crystal & symmetry & method & remark & highest optical phonon frequency at Γ [cm⁻¹] \\
\hline
Hg2SeS & I-42d & r2SCAN+rVV10 & without LO-TO splitting & 267 \\
As$_{4}$Hf$_{3}$Ni$_{3}$ & I-43d & r²SCAN & without LO-TO splitting & 302 \\
FeTiTaO6 & P42nm & r2SCAN+U & without LO-TO splitting & 841 \\
Sr3BiRhO6 & R-3c & r²SCAN & without LO-TO splitting & 537 \\
Tb3ONSe2 & C2/m & r²SCAN & without LO-TO splitting & 616 \\
CsF$_{7}$HI & P-1 & r²SCAN & without LO-TO splitting & 2627 \\
barium nickel vanadate & R-3 & r2SCAN+U & without LO-TO splitting & 947 \\
GaH$_{2}$Rb & Pnma & r²SCAN & without LO-TO splitting & 1593 \\
Ga2(HPO3)3 & P63/m & r²SCAN & without LO-TO splitting & 2540 \\
NH$_{4}$NaMnP$_{2}$O$_{7}$·3H$_{2}$O & Cc & r2SCAN+U & without LO-TO splitting & 3611 \\
YCu2O4 & C2/c & PBEsol+U & without LO-TO splitting & 633 \\
YNi2 & Fd-3m & r²SCAN & without LO-TO splitting & 251 \\
ordered Mg$_{0.75}$Hg$_{0.25}$S & Pmn2$_{1}$ & r²SCAN & without LO-TO splitting & 357 \\
H$_{3}$O$_{8}$PRb$_{2}$Se & Pc & r²SCAN & without LO-TO splitting & 2751 \\
Ag2HgSiSe4 & I-42m & r2SCAN+rVV10 & has imaginary modes; without LO-TO splitting & 411 \\
Ba$_{2}$CuO$_{4}$Sc & P4/mmm & r²SCAN & without LO-TO splitting & 683 \\
KCa$_{2}$(HPO$_{4}$)(H$_{2}$PO$_{4}$)$_{3}$·2H$_{2}$O & P1 & r²SCAN & without LO-TO splitting & 3621 \\
LiMoP2O7 & P21 & r2SCAN+U & without LO-TO splitting & 1212 \\
lithium calcium germanate & I-42m & r²SCAN & without LO-TO splitting & 732 \\
AgAuF$_{6}$ & R-3 & r²SCAN & without LO-TO splitting & 582 \\
olivine-type GeNaO$_{4}$Tb & - & r²SCAN & without LO-TO splitting & 840 \\
Ba2Mg2As2O & P63/mmc & r2SCAN+rVV10 & without LO-TO splitting & 581 \\
C$_{4}$H$_{8}$Cl$_{2}$GeO$_{2}$ & C2/c & r2SCAN+rVV10 & without LO-TO splitting & 3120 \\
Ca$_{2}$O$_{8}$SrV$_{2}$ & R-3m & r²SCAN & has imaginary modes; without LO-TO splitting & 894 \\